{"formula": "Ta₄CuGa", "sg": "No. 124", "case": "neutral Ta antisite on the Cu site, supercell of 24 atoms", "xc": "r2SCAN meta-GGA", "mean outward relaxation of the nearest neighbours around the defect [Å]": 0.099, "maximum atomic displacement in the host lattice [Å]": 0.117}
{"formula": "Al8Ge", "sg": "I4/mmm", "case": "neutral Ge-on-Al antisite (next to 11 Al and 1 Ge), 27-atom cell", "xc": "DFT (PBEsol)", "remark": "doubtful", "average DOS within approximately ±0.4 eV of the Fermi level [states/eV per atom]": 0.436}
{"formula": "LaIrRhSnP", "sg": "No. 129", "xc": "DFT (PBEsol)", "average DOS within approximately ±0.2 eV of the Fermi level [states/eV per atom]": 0.406, "VRH shear modulus G [GPa]": 71.43, "Hill Young's modulus E_H [GPa]": 186.2, "C11 [GPa]": 232.6, "C12 [GPa]": 130.8, "C13 [GPa]": 113.6}
{"formula": "delafossite AgInO₂", "sg": "No. 166", "case": "In-site Re, site fraction 1/7", "xc": "MS-B86bl", "remark": "doubtful: it includes the strain energy of another functional's geometry", "substitution energy [eV]": 2.4}
{"formula": "ZrMnFeP₂", "sg": "No. 119", "case": "neutral P antisite on the Mn site, supercell of 25 atoms", "xc": "PBEsol+DMFT", "highest long-lived on-site d-electron moment in the paramagnetic (PM) phase [Bohr magnetons]": 0.168, "highest instantaneous on-site magnetic moment of the d electrons [Bohr magnetons]": 1.789}
{"formula": "Ga₆Te₃S₂", "sg": "No. 12", "xc": "DFT (PBEsol)", "average DOS within approximately ±0.4 eV of the Fermi level [states/eV per atom]": 0.342}
{"formula": "Hf₃Ti₅Si₈", "sg": "No. 6", "case": "Si-site Al (site 7 of 8), 12.5% Al doping", "xc": "r2SCAN meta-GGA", "average DOS within approximately ±0.4 eV of the Fermi level [states/eV per atom]": 0.392}
{"formula": "LuLi2Ag3", "sg": "P-3m1", "xc": "r²SCAN+D3(BJ)+SOC", "average DOS within approximately ±0.4 eV of the Fermi level [states/eV per atom]": 0.456}
{"formula": "BaCa", "sg": "No. 129", "xc": "r²SCAN+SOC", "remark": "doubtful: it includes the strain energy of another functional's geometry", "ΔE_f [eV/atom]": 0.0}
{"formula": "Hf₂ZrSiC₄(112̄0) slab", "sg": "No. 156", "case": "thickness t = 8.7 Å", "xc": "HSE12s", "calculated energy gap [eV]": 1.4}
{"formula": "RuPdZnGa(110) slab", "sg": "No. 216", "case": "thickness t = 6.4 Å", "xc": "r2SCAN meta-GGA", "workfunction [eV]": 4.8}
{"formula": "Ti₅Rh₃", "sg": "No. 193", "xc": "optPBE-vdW", "average DOS within approximately ±0.4 eV of the Fermi level [states/eV per atom]": 1.234}
{"formula": "Pt₅S₅Se₄Te", "sg": "No. 156", "case": "neutral Pt monovacancy (site 5 of 5), 45 atoms per supercell, pure elements as reference", "xc": "HSE06+D3(BJ)", "remark": "doubtful: it includes the strain energy of another functional's geometry", "formation enthalpy [eV]": 4.6}
{"formula": "HfTiSe₃Te", "sg": "No. 6", "case": "neutral Se monovacancy (site 1 of 3), supercell of 24 atoms", "xc": "HSE06+D3(BJ)", "average DOS within approximately ±0.4 eV of the Fermi level [states/eV per atom]": 0.344}
{"formula": "Cd₂SSe", "sg": "No. 2", "case": "S-site Br (site 1 of 2), site fraction 1/9", "xc": "vdW-DF3-opt2", "remark": "doubtful: it includes the strain energy of another functional's geometry", "substitution energy [eV]": -0.8}
{"formula": "Mg₄RhGa", "sg": "No. 140", "case": "neutral Rh monovacancy, 24 atoms per supercell, pure elements as reference", "xc": "PET-OMAD-S (machine-learned potential)", "formation enthalpy [eV]": 1.8}
{"formula": "Pd₂F₅", "sg": "No. 2", "case": "neutral F monovacancy (site 3 of 5), supercell of 28 atoms", "xc": "r2SCAN meta-GGA", "mean outward relaxation of the nearest neighbours around the defect [Å]": -0.118, "maximum atomic displacement in the host lattice [Å]": 0.347}
{"formula": "HInO₂", "sg": "No. 198", "case": "In-site Cd, site fraction 1/8", "xc": "r2SCAN meta-GGA", "substitution energy [eV]": 3.3}
{"formula": "SrLaAuSTe₂", "sg": "No. 63", "case": "neutral Au monovacancy, 36 atoms per supercell, pure elements as reference", "xc": "r²SCAN+D3(BJ)-ATM", "formation enthalpy [eV]": 0.5}
{"formula": "Ti₅CN₄(001) slab", "sg": "No. 139", "case": "thickness t = 10.6 Å", "xc": "r²SCAN+rVV10", "average DOS within approximately ±0.2 eV of the Fermi level [states/eV per atom]": 0.509}
{"formula": "Sc₂Ir₆B", "sg": "No. 225", "case": "Sc-site Y, site fraction 1/8", "xc": "N12", "remark": "doubtful", "average DOS within approximately ±0.4 eV of the Fermi level [states/eV per atom]": 0.477}
{"formula": "NaO", "sg": "No. 136", "xc": "SCAN+rVV10", "calculated energy gap [eV]": 2.6}
{"formula": "MgZrNi₂Bi₂(110) slab", "sg": "No. 122", "case": "thickness t = 8.7 Å", "xc": "HSE12s", "calculated energy gap [eV]": 0.3}
{"formula": "Pt₇AlGe₂(100) slab", "sg": "No. 139", "case": "thickness t = 6.0 Å", "xc": "HSE06 hybrid DFT", "calculated energy gap [eV]": 0.0}
{"formula": "LiLa₂O₃H(010) slab", "sg": "No. 71", "case": "thickness t = 9.3 Å", "xc": "DFT (PBEsol)", "electron affinity [eV]": 1.8}
{"formula": "Sr2Rh3PdGe4", "sg": "P-4m2", "case": "neutral Rh-on-Ge antisite (site 3 of 3), 30-atom cell", "xc": "DFT (PBEsol)", "average DOS within approximately ±0.4 eV of the Fermi level [states/eV per atom]": 0.596}
{"formula": "Cu₅Si₂S₇", "sg": "No. 1", "xc": "HSE06 hybrid DFT", "average DOS within approximately ±0.4 eV of the Fermi level [states/eV per atom]": 0.334}
{"formula": "Zr₅C₂N₃(110) slab", "sg": "No. 139", "case": "thickness t = 4.6 Å", "xc": "r2SCAN meta-GGA", "surface energy [J m-2]": 1.7}
{"formula": "BaFeP", "sg": "P4/nmm", "case": "(100) surface, 13.3 Å film", "xc": "DFT (PBEsol)", "calculated energy gap [eV]": 0.0}
{"formula": "CoPt", "sg": "I41/amd", "case": "(101) surface, 10.0 Å film", "xc": "r2SCAN meta-GGA", "average DOS within approximately ±0.2 eV of the Fermi level [states/eV per atom]": 0.857, "spin polarization P close to the Fermi level [%]": -68.23, "max. atomic spin moment m_s [Bohr magnetons]": 2.203}
{"formula": "SnGe₂", "sg": "No. 8", "case": "Ge-site As (site 6 of 8), site fraction 1/24", "xc": "rMS-RPBEl", "remark": "doubtful: it includes the strain energy of another functional's geometry", "substitution energy [eV]": 0.4}
{"formula": "Ba2ZrSnO6", "sg": "Fm-3m", "case": "Pb substituting for Sn, 1 in 4", "xc": "HSE06 hybrid DFT", "substitution energy [eV]": 3.1}